At the DFT (LDA) level, Al3V3N8 in P-6, no. 174 shows a softest optical mode frequency at q = 0 (negative if unstable) of 81.34 1/cm. At the DFT (LDA) level, SnSi2Ge3 in I-4m2 shows a softest optical mode frequency at q = 0 (negative if unstable) of 59.74 1/cm. At the SevenNet-l3i5 (machine-learned potential) level, Mg2Hg3S5 in Imm2, no. 44 shows a softest optical mode frequency at q = 0 (negative if unstable) of 25.71 1/cm. At the DFT (LDA) level, InBr in Cmcm, no. 63 (+2% uniaxial strain along [100], other dimensions held) shows a softest optical mode frequency at q = 0 (negative if unstable) of 22.13 1/cm. According to PET-OMat-S (machine-learned potential), FeCo3B4 in Pm, no. 6 has a softest optical mode frequency at q = 0 (negative if unstable) of 184.3 1/cm. At the PET-OMat-S (machine-learned potential) level, a sheet of In2TeSe (-2% biaxial strain in its plane) shows a softest optical mode frequency at q = 0 (negative if unstable) of 24.63 1/cm. At the DFT-PBEsol level, GaAlN2 in R3m, no. 160 shows a softest optical mode frequency at q = 0 (negative if unstable) of 176.0 1/cm. According to DFT-PBEsol, Al3P2As in P3m1 (+2.25% biaxial strain in the (10-10) plane, other dimensions held) has a softest optical mode frequency at q = 0 (negative if unstable) of 78.55 1/cm.